With DFT-r2SCAN, we obtain for the recoil ejection of H from the surface of silicon (100) (clean p(2×2) asymmetric-dimer starting surface, HF uptake 3.4 nm⁻²) (T = 0 K, cell area A = 1.18 nm², outward recoil ⊥ surface, H bound to 1 surface Si, height −0.08 Å relative to the topmost atom) a length of its H-Si bond to the surface (before the kick) of 1.49 Å and a Bader charge of the kicked H (before the kick) of -0.59 e.